Calculated properties

crystal & space group & case & functional & remark & result \\
\hline
Ba2Cd6BiSb & Amm2 & - & r2SCAN & - & formation energy -0.50 eV per atom \\
inverse perovskite La3InO & - & uniaxially strained by +2.25% along [110] & r2SCAN & without LO-TO splitting & highest zone-center phonon 334 cm⁻¹ \\
rhombohedral BaPt3 & R-3m, #166 & uniaxially strained by -3% along [11-20] & r2SCAN & without LO-TO splitting & highest zone-center phonon 189 cm⁻¹ \\
hexagonal NbRh2 & P63/mmc, #194 & - & PBEsol & without LO-TO splitting & highest zone-center phonon 231 cm⁻¹ \\